First-principles data

Crystal  System  Functional  Remark  Result
initially bare Si(100), with buckled dimers (p(2×2)), then modified (added Br: 13.5 per nm²)  recoil ejection of Si2Br5 from the surface, kick along the outward normal to the group Si2Br5 as a whole, which has 1 Si-Si bond to the surface and whose Si lies 3.48 Å below the highest atom, 1.18 nm² cell at 0 K  HSE06 on r2SCAN geometries  the same calculation in r2SCAN missed its lab check on differences between elements' cohesive energies  unrelaxed removal energy of neutral Si2Br5 (all atoms fixed) 1.95 eV
(100)-oriented molybdenum with 10.1 × 10¹⁴ fluorine atoms/cm² added to its bare surface  recoil ejection of F from the surface, outermost F atom with 2 F-Mo bonds to the surface, recoil along the outward surface normal, 0.79 nm² cell, 0 K  RPBE on r2SCAN geometries  the same calculation in r2SCAN missed its lab check on differences between elements' cohesive energies  energy to remove a neutral F atom to infinity without relaxation 5.00 eV
reconstructed m-HfO2(001) (initially bare) with 2.8 per nm² of O→2 F substitutions  recoil ejection of HfF from the surface, outward-normal kick to the whole HfF group incl. shared ligands, 4 Hf-O, 1 Hf-F and 1 F-Hf bonds to the surface, Hf 1.21 Å below the highest atom, 1.06 nm² cell, 0 K  DFT (r2SCAN)  not checked against measurements  unrelaxed removal energy of neutral HfF (all atoms fixed) 20.22 eV